Simulation summary

Compound & Symmetry & Functional & DOS near EF (about ±0.2 eV) [states/eV per atom] & Shear modulus (VRH average) [GPa] & Hill-averaged Young's modulus [GPa] & C11 [GPa] & C12 [GPa] & C13 [GPa] \\
\hline
tetragonal SrLa3Zn2 & No. 123 & PBEsol & 1.248 & 18.71 & 46.89 & 57.30 & 23.90 & 21.90 \\